First-principles data

When SiH2I2 adsorbed on a full inhibitor layer of butanethiol (bound by BuSH → C4H9S* + ½ H2; 5.6 per nm²), less one molecule per cell, on clean (100) surface of TiN (1.78 nm² periodic slab model) is calculated with r2SCAN+rVV10 (remark: not checked against measurements; the reference layer relaxed to a lower form), the molecular adsorption energy (negative if bound) is -0.41 eV.
When bis(cyclopentadienyl)ruthenium adsorbed on a full inhibitor layer of bis(dimethylamino)dimethylsilane (bound by SiMe2(NMe2)2 + H* → SiC4H12N* + C2H7N; 2.1 per nm²) on OH-terminated amorphous SiO2 (4.1 OH nm⁻²) (in-plane cell area 1.45 nm², pressure of the gas 10 Pa) is calculated with transition-state theory on optB88-vdW//r2SCAN+rVV10 (remark: not checked against measurements; one patch of a glass that a learned potential made; the slab has a lower form; with estimated vibrations), the log10 of the equilibrium fractional coverage by the intact molecule, ignoring reactions (250 °C) is -3.7.
When Au on Hf's site in monoclinic HfO2 (P21/c) (charge -2, spin 1/2, about C1 symmetry, nucleus: Hf with 7 O at 1.99 to 2.27 Å, 3.66 Å from the atom with the most spin) is calculated with DD-PBE0 on HSE06 geometries, the net spin on the atom (in its Voronoi cell) is 0.006 electrons.
We ran scalar-relativistic r2SCAN on an isolated neutral Ti–Rb atom pair (lowest-lying state found, classical elastic scattering, repulsive part of the interaction, Rb initially at rest, vs. Ti lab kinetic energy) (remark: not checked against measurements) and found that its nuclear stopping cross section (at 156 eV) is 303 eV Å², its nuclear stopping cross section (at 468 eV) is 541 eV Å², its nuclear stopping cross section (at 1560 eV) is 913 eV Å² and its nuclear stopping cross section (at 4680 eV) is 1330 eV Å².
We ran RPBE on a single Ir adatom at a square-microfacet (A-type) step on the Co(0001) surface (remark: the same calculation in r2SCAN+rVV10 missed its lab check on barriers) and found that its hopping barrier on the upper terrace is 0.124 eV, its hopping barrier along the step's foot is 0.564 eV, its barrier for descending the step by a hop, from its upper edge is 0.979 eV, its Ehrlich-Schwoebel barrier by a hop (descent saddle less terrace saddle) is 0.798 eV, its barrier for descending the step by exchange, from its upper edge is 0.142 eV and its Ehrlich-Schwoebel barrier by exchange (descent saddle less terrace saddle) is -0.038 eV.
We ran HSE06 on an interstitial H2 molecule in amorphous In-Zn oxide (In:Zn = 1:2) (mean over sites beside voids, Fermi level at the conduction band minimum, against H2 gas) (remark: a learned potential made the glass; not checked against measurements) and found that its formation energy (charge 0, where H2 stays whole) is 0.38 eV.
We ran PBEsol on Sc-doped wurtzite AlN with Sc on 25% of cation sites (film orientation (0001), biaxial strain +3%, one Al36Sc12N48 SQS, switching path: uniform, via layered hexagonal) (remark: the same calculation in r2SCAN+rVV10 missed its lab check; real films switch at far lower fields) and found that its intrinsic coercive field from the path's steepest slope (forward) is 9.7 MV/cm and its intrinsic coercive field from the path's steepest slope (backward) is 9.3 MV/cm.
We ran HSE06 on r2SCAN geometries on an In atom (bonded to 5 O; to 6 O without the defect; 2.34 Å from the defect) at an O vacancy (charge 0; the missing O was bonded to 2 In and 2 Zn; nearest metals In at 1.5 Å, Zn at 2.3 Å, In at 2.3 Å, Zn at 3.3 Å and Ga at 3.4 Å) in low-density a-InGaZnO4 (ρ = 5.24 g/cm³) (remark: such values missed their lab check, which had only other elements; a learned potential made the glass) and found that its quadrupole coupling C_Q of ¹¹⁵In is -136 MHz.
We ran HSE06 (relaxed in HSE06) on a-In-Ga-Zn-O (In:Ga:Zn = 3:1:1) containing an H_i defect (remark: a learned potential made the glass; not checked against measurements; the RPA puts such levels lower in energy; some of its traps are shallow in r2SCAN, and may ionise in a larger cell) and found that its standard deviation over sites of the transition level (+1/-1) is 0.20 eV and its standard deviation over sites of the transition level (+1/-1, after any downhill hop at each charge) is 0.20 eV.
We ran RPBE-D3//r2SCAN+rVV10 on β-Si3N4(0001) with 6.0 F and 6.0 NH per nm² and adsorbed SiH4 (associative (non-dissociative) adsorption at 0.67 nm⁻²) (remark: not checked against measurements) and found that its adsorption energy (negative if bound) is -0.25 eV.
When the Zn⁺ + Cl + 2e⁻ channel of gas-phase ZnCl electron ionization is calculated with ωB97M-V//ωB97X-D3(BJ) (remark: not checked against measurements), the thermochemical threshold energy at 0 K is 11.55 eV.
We ran r²SCAN on silver incorporated on the gallium sublattice in GaN (total magnetic moment 2 μB for q = 0 and 1 μB for q = -1) (remark: such barriers missed their lab check, and real ones can be far lower) and found that its Marcus capture barrier (electron capture at charge 0) is 0.94 eV and its Marcus capture barrier (hole capture at charge -1) is 0.21 eV.
We ran PW6B95-D3(BJ)//ωB97X-D3(BJ) on an intermediate of the gas-phase protolysis Ti(N(CH3)2)3Cp + HCl → Ti(N(CH3)2)2CpCl + HN(CH3)2 (singlet, whose only reacting bonds are the old Ti-N and the new H-N, off the path) (remark: not checked against measurements) and found that its enthalpy at 298 K relative to the separated reactants is -80.7 kJ/mol.
We ran PBEsol + Boltzmann transport with a constant mean free path on CaCo2Si2 (I4/mmm, #139) (relaxed using the r2SCAN functional) (remark: not checked against measurements) and found that its transverse orbital magnetoresistance Δρ/ρ (averaged over three axes, with field times mean free path at 100 T nm) is 0.59 %, its transverse orbital magnetoresistance Δρ/ρ (averaged over three axes, with field times mean free path at 1000 T nm) is 17 %, its longitudinal orbital magnetoresistance Δρ/ρ (averaged over three axes, with field times mean free path at 100 T nm) is 0.13 % and its longitudinal orbital magnetoresistance Δρ/ρ (averaged over three axes, with field times mean free path at 1000 T nm) is 6.0 %.
When the reaction Rh(PF3)* → Rh* + PF3* on Rh(111) precovered with 3.0 PF3 per nm² (periodic surface cell of 1.01 square nanometres) is calculated with harmonic transition-state theory on r2SCAN+rVV10//rev-vdW-DF2 (remark: the same calculation in rev-vdW-DF2 missed its lab check on clean surfaces' barriers; the layer rearranges into a higher form than its reference, and a lower one may exist; no saddle, and the path may rise further; the slab's lower magnetic state isn't used), the log10 of the forward rate constant in s⁻¹ (200 °C) is 9.2, the log10 of the forward rate constant in s⁻¹ (300 °C) is 9.7, the log10 of the forward rate constant in s⁻¹ (400 °C) is 10.0 and the log10 of the backward rate constant in s⁻¹ (300 °C, per site at unit coverages) is 8.5.
We ran rev-vdW-DF2 on Pd5Al (Pnma, #62) (remark: counts from a falsely ferromagnetic state of an element) and found that its formation energy is -0.46 eV/atom.
We ran r2SCAN+rVV10 on Gd/Ta co-substituted Hf0.5Zr0.5O2 (monoclinic, P21/c) with cation fractions of 12.5% and 12.5%, respectively (fully relaxed, single Hf12Zr12Gd4Ta4O64 SQS) and found that its mean Bader charge of Gd is 2.19 e, its mean Bader charge of Hf is 2.72 e, its mean Bader charge of Zr is 2.68 e, its mean Bader charge of Ta is 3.03 e and its mean Bader charge of O is -1.34 e.
We ran r2SCAN-D4//ωB97X-D3(BJ) on the neutral H loss channel in DEA to gaseous BH2(NH3) leaving BH(NH3)⁻ as a loosely bound complex (remark: not checked against measurements) and found that its thermochemical threshold energy at 0 K is 4.47 eV.
When the gas-phase dissociation SiH2(OEt) → SiH2 + OEt is calculated with CCSD(T)//ωB97X-D3(BJ) (remark: not checked against measurements; a structure keeps a stray imaginary mode), the bond dissociation energy at 0 K is 3.72 eV.
We ran r2SCAN+rVV10 + harmonic transition-state theory on rescaled r2SCAN geometries and vibrations on H_i migration in TaC (Fm-3m, #225) (over-barrier hopping only, P_H2 = 1 bar, extrapolated from the dilute limit, compound precipitation ignored) (remark: not checked against measurements) and found that its log10 of the permeability in atoms/(m s) (100 °C) is -15.3, its log10 of the permeability in atoms/(m s) (400 °C) is 0.1 and its log10 of the permeability in atoms/(m s) (800 °C) is 7.3.
We ran PBE0-D3(BJ)/SMD//B3LYP-D4 with no outer waters and a literature proton hydration energy on the ionization equilibrium C3H7NO2 ⇌ H⁺ + C3H6NO2⁻ (aqueous) (ligand, in any protonation state: L-alaninate) (remark: the same calculation in ωB97M-V/SMD missed its lab check; the method's mean absolute error on like measurements is 3.8 log units) and found that its pKa at 25 °C is 12.5.
We ran HSE06 on r2SCAN geometries on an O atom (bonded to 3 In; 3.63 Å from the defect) at an O vacancy holding one H (charge +1; as H on metal; the missing O was bonded to 4 In; nearest metals In at 2.1 Å, In at 2.1 Å, In at 2.4 Å, In at 2.5 Å and In at 3.6 Å) in non-crystalline In-Zn oxide of metal composition In:Zn = 1:1 (remark: such values missed their lab check; a learned potential made the glass) and found that its quadrupole coupling C_Q of ¹⁷O is 5.50 MHz.
We ran r²SCAN on the vacancy-germanium pair (V_Si–Ge_Si) in Si (total magnetic moment 1 μB for q = +1 and 0 μB for q = 0) (remark: the spin is unsure; a lower electronic state was found; such barriers missed their lab check, and real ones can be far lower) and found that its classical capture barrier from the configuration-coordinate curves (hole capture at charge 0) is 0.04 eV.
When gaseous MoCp(CO) (name: carbonyl(cyclopentadienyl)molybdenum) is calculated with ωB97X-D3(BJ) (remark: a ground state's spin is unsure), the shortest Mo-C distance (center to ligand) is 1.936 Å, the longest Mo-C distance (center to ligand) is 2.343 Å and the C-Mo-Cp angle is 120 degrees.